## 4H-silicon carbide, Ga incorporated on the C sublattice, 4H polytype, hexagonal carbon site, q = +2, 3 unpaired spins, without phonon-carrier scattering, orientation-averaged
HSE06 (partly with r2SCAN force constants) + T-matrix and Boltzmann transport results
remark: the same calculation in r2SCAN missed its lab check on dopants that give free carriers; the defect's scattering is probably a little low; leaves out scattering by the defect's spin or reorientation; rough, as it's largely extrapolated to long waves; from a small supercell, whose images affect the defect strongly
lattice thermal conductivity at 300 K (1e21 defects/cm³): 61.2 W/(m K)